According to LAK on r2SCAN geometries, an H atom (neighbours Ga at 1.61 Å (which has 3 O), Zn at 1.74 Å (3 O); nearest O at 2.71 and 2.78 Å) at an O vacancy holding one H (charge -1; as H on metal; the missing O was bonded to 2 Ga and 1 Zn; nearest metals Zn at 1.7 Å, Ga at 1.7 Å, Ga at 2.9 Å, Ga at 3.5 Å and In at 3.8 Å) in amorphous InGaZnO4 of low density (4.75 g/cm³) (remark: such values missed their lab check, which had only other elements; a learned potential made the glass; metals trap two of the electrons, and in HSE06 such forms are almost never as stable as charge +1) has a quadrupole coupling C_Q of ²H of 0.083 MHz and a field-gradient asymmetry η of 0.24.